Computed values

compound & space group & case & method & remark & net spin moment [Bohr magnetons per atom] \\
\hline
Fe$_7$Al$_2$ & P$\bar{3}$m1 & (0001) in-plane biaxial strain of +3.6% & HSE12s & - & 2.41 \\
BaMnFeP2 & I-4m2 & - & DFT (PBEsol) & - & 0.22 \\
Rh$_3$NiGa$_2$ & P2/m & same cell size and shape as Rh$_3$PtGa$_2$ & r2SCAN meta-GGA & - & 0.22 \\
NiGaO$_3$ & P6$_3$/mmc & (11$\bar{2}$0) biaxial strain, ε$_∥$ = +1%, ε$_⊥$ = 0 & HSE06 hybrid DFT & - & 0.20 \\
AgMn$_2$TlTe$_4$ & I$\bar{4}$2m & - & HSE06 hybrid DFT & - & 0.00 \\
CsOsF$_6$ & R$\bar{3}$m & - & HISS & - & 0.38 \\
AgMn$_2$InTe$_4$ & I$\bar{4}$2m & (001) in-plane biaxial strain of -0.75% & PBEsol+U & - & 0.00 \\
Ag$_4$Ni & C2/m & - & SOGGA & doubtful & 0.01 \\
VRu2Si & Fm-3m & at 2.5 GPa & DFT-LDA & not the ground state & 0.16 \\
Ru$_7$Al$_2$ & P$\bar{3}$m1 & - & DFT-LDA & - & 0.15 \\
Cr$_2$InGaO$_8$ & Imm2 & same cell size and shape as Mo$_2$InGaO$_8$ & DFT (PBEsol) & - & 0.17 \\
VAu3 & Pm-3m & - & MS1 & - & 0.75 \\
MoCo$_2$Au$_2$ & P$\bar{3}$m1 & - & r2SCAN meta-GGA & - & 0.69 \\
Fe8Co2GaSn & I4/mmm & - & DFT-LDA & - & 1.71 \\
Ni$_2$RhAl & P4/mmm & - & r2SCAN+SOC & - & 0.29 \\
VRhSb & F$\bar{4}$3m & at a pressure of 2.5 GPa & DFT (PBEsol) & - & 0.33 \\
Ba$_2$CuNiO$_4$ & C2/m & (001) in-plane biaxial strain of -2% & DFT (PBEsol) & - & 0.12 \\
NbNiGe & F-43m & on the lattice of NbNiSn & TM & - & 0.00 \\
MnNi$_2$ & C2/m & - & r2SCAN meta-GGA & not the ground state & 1.68 \\
PrMn$_2$SiGe & Cmcm & - & PBEsol+SOC & doubtful & 1.03 \\
Na2MoBr6 & R-3 & -4.5% uniaxial strain along [11-20] & PBEsol+SOC & - & 0.22 \\
AcCuSO$_6$ & P312 & - & r2SCAN meta-GGA & - & 0.22 \\
NiPtAl$_2$ & P4/mmm & same cell size and shape as RuPtAl$_2$ & LAK & - & 0.00 \\
La2Mn2O3S2 & I4/mmm & on the lattice of La2Fe2O3S2 & r2SCAN meta-GGA & - & 1.11 \\
V3Al & Pm-3n & -0.75% uniaxial strain along [110] & HSE06 hybrid DFT & - & 0.49 \\
TiFePt$_2$ & Fmmm & - & HSE06 hybrid DFT & - & 0.82 \\
NbVF$_6$ & I4/mmm & - & optB86b-vdW+SOC & - & 0.00 \\
CFeMgNi2 & P4/mmm & -0.5% uniaxial strain along [100] & DFT-LDA & - & 0.00 \\
Ti$_2$MnFePt$_4$ & Cmmm & - & BEEF-vdW & - & 0.72 \\
GdGa$_3$O$_6$ & R3 & - & r2SCANh & - & 0.70 \\
Mo$_3$Rh$_2$Co & P$\bar{6}$m2 & at a pressure of 2 GPa & mBEEF & - & 0.15 \\
perovskite YRuO$_3$ & - & (010) in-plane biaxial strain of +0.8% & HSE06 hybrid DFT & - & 0.20 \\